DFT results

SrAgBi (110) surface (F-43m), 7.5 Å thick layer
functional: r²SCAN
surface energy γ: 0.57 J/m2

VW (P4/nmm), (001) surface, 12.2 Å film
functional: rev-vdW-DF2
remark: doubtful: it includes the strain energy of another functional's geometry
surface energy γ: 4.16 J/m2

La2NiTiO6 (P21/c), (010) surface, 5.5 Å film
functional: HSE
surface energy γ: 1.06 J/m2

Ti3Ag (100) surface (P4/nmm), 5.7 Å thick layer
functional: r²SCAN
remark: doubtful: the cells may differ in a second way, such as a distortion that only some of them made, so their differences needn't come from the stated change
surface energy γ: 1.82 J/m2

Fe4ZnGa (010) surface (C2/m), 4.0 Å thick layer
functional: optB88-vdW
remark: doubtful: it includes the strain energy of another functional's geometry
surface energy γ: 2.34 J/m2

Zn3Al (110) surface (P4/mmm), 5.9 Å thick layer
functional: LDA
remark: doubtful: it includes the strain energy of another functional's geometry
surface energy γ: 1.18 J/m2

ordered CdS0.5Se0.5 (11-20) surface (P3m1), 6.3 Å thick layer
functional: r²SCAN
surface energy γ: 0.39 J/m2

Ba8Au2P (C2/m), (001) surface, 14.8 Å film
functional: GGA-PBEsol
surface energy γ: 0.35 J/m2